First-principles data

Within PBEsol, Au<sub>6</sub>MgPd in #139 (-2.4% biaxial strain in the (001) plane, other dimensions held) is found to have a density of states within about 0.2 eV of the Fermi level of 0.291 states/eV per atom and a mean in-plane stress, positive in tension of -9.472 GPa.

ordered InP<sub>0.5</sub>As<sub>0.5</sub> in #166 was studied in r²SCAN, where its hole mass (harmonic mean over directions) equals 0.104 m_e, its shear modulus (Hill average) equals 30.90 GPa, its Young's modulus (Hill average) equals 78.36 GPa, its elastic constant C11 equals 99.12 GPa and its elastic constant C12 equals 35.40 GPa.

ordered InAs<sub>0.875</sub>Sb<sub>0.125</sub> in #115 (+2.4% biaxial strain in the (001) plane) was studied in GAM, where its energy relative to the unstrained cell equals 6.294 meV/atom and its mean in-plane stress, positive in tension equals 1.354 GPa.

Within PET-OMat-S (machine-learned potential), Pb2CGe in R3m is found to have a volume of 26 Å³/atom.

Within PBEsol, GaZn<sub>2</sub>Zr in #194 is found to have a volume of 16 Å³/atom.

Within BEEF-vdW, orthorhombic As1 Hg1 Sb1 Sr2 in Cmc21, orthorhombic (+1% biaxial strain in the (001) plane) is found to have an energy relative to the unstrained cell of 1.346 meV/atom and a mean in-plane stress, positive in tension of 0.674 GPa.

Within SCAN, HfTa3Nb4 in Cmmm (remark: doubtful: it includes the strain energy of another functional's geometry) is found to have a formation energy of 0.0 eV/atom.

YMnFeSi2 in F222 was studied in PBEsol, where its lattice constant a equals 5.427 Å, its lattice constant b equals 10.01 Å, its lattice constant c equals 16.38 Å, its density equals 5.733 g/cm³, its mean distance to the nearest neighbour equals 2.425 Å and its shortest distance from Fe to its first shell of neighbours equals 2.281 Å.

Within PET-OMat-S (machine-learned potential), Zr4TaC5 in I4/m is found to have a lowest optical phonon at the zone centre (negative if imaginary) of 138.0 cm⁻¹.

BaO<sub>2</sub>Zn in #152 (-1.6% biaxial strain in the (10-10) plane) was studied in HSE06, where its calculated band gap equals 4.0 eV.

CaPb<sub>2</sub>Te<sub>3</sub> in #71 (+1% uniaxial strain along [010]) was studied in PET-OMat-S (machine-learned potential), where its volume equals 35 Å³/atom.

CrPbS<sub>2</sub> in #129 was studied in LDA, where its volume equals 20 Å³/atom.

S<sub>4</sub>Se<sub>2</sub>Sn<sub>2</sub>Zr in #12 (+1.5% biaxial strain in the (001) plane) was studied in PET-MAD-S 1.6+D3(BJ) (machine-learned potential), where its energy relative to the unstrained cell equals 4.498 meV/atom and its mean in-plane stress, positive in tension equals 1.971 GPa.

PtS<sub>4</sub>V in #10 was studied in rev-vdW-DF2, where its mean distance from the V site to its 6 nearest neighbours equals 2.385 Å.

Within r²SCAN, Hg<sub>3</sub>S<sub>6</sub>Te<sub>2</sub>Zn<sub>5</sub> in #156 (+1% uniaxial strain along [0001], other dimensions held) (remark: doubtful: the gap is so narrow that the bands may be crossed or inverted) is found to have a calculated band gap of 0.1 eV.

Within PET-OMat-S (machine-learned potential), ordered Sr<sub>0.5</sub>Ca<sub>0.5</sub>F<sub>2</sub> in #63 is found to have a volume of 19 Å³/atom.